Computed values

Q: What does r2SCAN give for Na2LiInBr2Cl4 (space group P1) (+0.8% uniaxial strain along [100])?
A: The E_strained − E_unstrained is 0.164 meV per atom and the applied uniaxial stress (σ > 0 for tension) is 0.249 GPa.

Q: What does r2SCAN give for triclinic CaGe₂O₅ (+2% (100) biaxial strain, out-of-plane dimension fixed) (remark: doubtful: two programs disagree under PBEsol)?
A: The E_strained − E_unstrained is 9.927 meV per atom.